First-principles data

[PBEsol on HSE06 geometries] alpha-quartz silicon dioxide, As_Si-Hf_Si, charge 0, spin 1/2, about C1 symmetry, nucleus: Hf with 5 O at 1.91 to 2.84 Å, part of the defect, 3.24 Å from the atom with the most spin (remark: this charge is never the stable one): local spin population from Voronoi analysis = 0.001 electrons
[TASK] C on Ga's site with added H near the interface of Al2O3 on GaN(0001), at a depth of 3.3 Å in GaN, measured from interface 1 between its Ga face (0001) and Al2O3 (remark: one site in one model; the passivant doesn't stay bonded at the defect; the same calculation in HSE06 missed its lab check): +2/0 trap level above the GaN valence band edge = 1.86 eV
[r²SCAN molecular dynamics] F-modified Si(100) (8.5 F nm⁻² added to the bare p(2×2) buckled-dimer reconstruction), one impact of a neutral 25 eV Ar atom, θ = 0° from the surface normal, impact parameter b = 0.78 Å (F, height 1.4 Å) and 0.24 Å (Si, depth 0.1 Å), T_slab = 0 K, depth = 0 at the topmost host atom, negative above (remark: one trajectory, not a mean): PE gain (t = 1.2 fs) = -0.01 eV, PE gain (t = 7.1 fs) = 0.13 eV, PE gain (t = 13 fs) = 1.59 eV, PE gain (t = 20.4 fs) = 7.37 eV, PE gain (t = 29.6 fs) = 2.70 eV, PE gain (t = 41.1 fs) = 6.84 eV
[HSE06 on r²SCAN geometries] amorphous gallium zinc oxide with an atomic Ga:Zn ratio of 5:1, O atom (bonded to 2 Ga and 1 Zn; 2.28 Å from the defect) at an O vacancy with one H 2.0 Å away (charge -1; as H on metal; the missing O was bonded to 3 Ga; the metals nearest to the vacant site are Ga at 1.2 Å, Ga at 1.5 Å, Ga at 2.9 Å, Ga at 3.3 Å and Ga at 3.5 Å) (remark: such values missed their lab check; a learned potential made the glass; metals trap two of the electrons; includes a lasting rearrangement of the glass; the sign means little, as η is near 1): C_Q(¹⁷O) = -6.12 MHz